formula	system	functional	remark	result
the gas-phase dissociation AcOtBu → (CH3)3COCO + CH3	parent molecule: tert-butyl acetate	B2GP-PLYP-D3(BJ)//ωB97X-D3(BJ)	not checked against measurements	bond dissociation energy at 0 K 3.83 eV
CsCl-type osmium monosilicide	-	RPBE	not checked against measurements	squared Drude plasma energy 38.4 eV²
a-In–Ga–Zn–O with cation ratio In:Ga:Zn = 4:2:3	O atom (bonded to 2 In and 2 Ga; to 1 In and 2 Ga without the defect; 2.36 Å from the defect) at an O vacancy holding two H (charge +2; as one H on metal and a hydroxyl; the missing O was bonded to 3 In; nearest metals In at 2.0 Å, In at 2.2 Å, In at 2.2 Å, Ga at 3.0 Å and Zn at 3.1 Å)	r²SCAN	such values missed their lab check; a learned potential made the glass	quadrupole coupling C_Q of ¹⁷O 2.72 MHz; field-gradient asymmetry η 0.67
hydroxylated α-cristobalite SiO2(101) (4.9 OH/nm², single silanols)	etch step (*O)3Hf(OH) + HF(g) → (*O)3HfF + H2O(g) (HF replacing OH; Hf in place of the reacting Si atom), lateral cell size: 1.63 nm²	RPBE//r2SCAN+rVV10	not checked against measurements; a lower adsorbed state, with the proton already passed, may exist	adsorption energy before reaction (negative if bound) -0.31 eV
clean TiN(100) surface	surface Ti atom (bonded to 5 N, and to C of the adsorbate; 0.2 Å above the adsorbate-free surface's top heavy atom) beside intact adsorbed tricarbonyl(1,3-cyclohexadiene)ruthenium, adsorbed at an areal density of 0.86/nm²	r2SCAN ΔSCF on r2SCAN+rVV10 geometries	its lab check passed, but had no case like this	core-level Ti 2p3/2 binding-energy shift (relative to the substrate's own line) 0.04 eV; initial-state part of the Ti 2p3/2 shift (relative to the substrate's own line) 0.07 eV; final-state (screening) part of the Ti 2p3/2 shift (relative to the substrate's own line) -0.03 eV
a 3-layer stack of InSe in AbbA CaaC AccA stacking	sites lettered from the bottom, anions in capitals	LDA	not checked against measurements	spacing between the facing atomic planes of layers 1 and 2 (from the bottom) 2.868 Å; spacing between the facing atomic planes of layers 2 and 3 (from the bottom) 2.948 Å
two-atom system of uncharged He and Pd in free space	lowest state identified, atoms colliding head-on, vs. initial relative kinetic energy	scalar-relativistic PBE0	not checked against measurements	distance of closest approach (at 1 eV) 1.482 Å; distance of closest approach (at 3 eV) 1.291 Å; distance of closest approach (at 10 eV) 1.068 Å; distance of closest approach (at 30 eV) 0.852 Å; distance of closest approach (at 100 eV) 0.621 Å; distance of closest approach (at 300 eV) 0.4405 Å
surface reaction NH3(ads) → NH2(ads) + H(ads) on Cp-covered Ru(0001) (1.9 Cp nm⁻²)	periodic surface cell of 1.59 square nanometres	optB88-vdW//rev-vdW-DF2	the same calculation in rev-vdW-DF2 missed its lab check on clean surfaces' barriers; any barrier to entering the layer is left out	energy of the transition state relative to the gas-phase reactant 0.30 eV